Br-terminated Si(100)-(2×1) (one Br per dimer atom), etch step (*Si)2(*SiBr)SiBr + HF(g) → (*Si)2(*SiBr)SiF + HBr(g) (HF replacing Br), 1.18 nm² surface cell / transition-state theory on RPBE//r2SCAN+rVV10 (remark: r2SCAN+rVV10 missed its lab check on barriers) / log10 of the reaction rate per free site in s⁻¹ from the gas phase at 1 Torr and 25 °C -17.6 / log10 of the reaction rate per free site in s⁻¹ from the gas phase at 1 Torr and 250 °C -8.8 / log10 of the reaction rate per free site in s⁻¹ from the gas phase at 1 Torr and 600 °C -4.0
alpha-cristobalite SiO2 (101) surface bearing 4.9 F per square nanometre, ligand transfer F* + GeCl4 → Cl* + GeFCl3, which hands Cl to a top Si atom (originally bonded to 3 O and 1 F), 1.63 nm² surface cell / transition-state theory on ωB97M-V//r2SCAN+rVV10 (remark: r2SCAN+rVV10 missed its lab check on barriers) / log10 of the reaction rate per free site (s⁻¹) from the gas at 1 Torr and 150 °C -20.5 / log10 of the reaction rate per free site (s⁻¹) from the gas at 1 Torr and 250 °C -16.5 / log10 of the reaction rate per free site (s⁻¹) from the gas at 1 Torr and 350 °C -13.7 / log10(k/s⁻¹) from the adsorbed state at 150 °C -13.6 / log10(k/s⁻¹) from the adsorbed state at 250 °C -8.8 / log10(k/s⁻¹) from the adsorbed state at 350 °C -5.5